DFT results

Mg6NbO8 (Cmmm) by r²SCAN with independent particles and G0W0's gap -> ion-clamped dielectric constant within the independent-particle approximation (IPA) 3.42, theoretical maximum solar cell efficiency for a film 500 nm thick 3.8 %, absorption coefficient at 589 nm 0.00 per μm
LaMoO4 (C2/c) by r²SCAN+U with independent particles and r²SCAN+U's gap -> ion-clamped dielectric constant within the independent-particle approximation (IPA) 5.22, absorption coefficient at 589 nm 0.15 per μm, theoretical maximum solar cell efficiency for a film 30 nm thick 1.2 %
Ba2CuTaO6 (Fm-3m) by r²SCAN+U with independent particles and r²SCAN+U's gap -> ion-clamped dielectric constant within the independent-particle approximation (IPA) 10.32, absorption coefficient at 589 nm 33.30 per μm